{"formula": "In2GaAlO6", "sg": "Cm", "xc": "DFT-PBEsol", "mean distance from the In site to its 6 nearest neighbours [Å]": 2.200}
{"formula": "Co2InLiO4", "sg": "#12", "xc": "DFT-PBEsol", "mean distance from the In site to its 6 nearest neighbours [Å]": 2.169}
{"formula": "InSbSeTe2", "sg": "#8", "xc": "PBE+D3(BJ)", "mean distance from the In site to its 6 nearest neighbours [Å]": 2.967}
{"formula": "InYSi2O7", "sg": "#5", "xc": "DFT-PBE", "mean distance from the In site to its 6 nearest neighbours [Å]": 2.205}
{"formula": "In3SbSe3Te3", "sg": "Cm", "xc": "DFT-PBEsol", "mean distance from the In site to its 6 nearest neighbours [Å]": 2.942}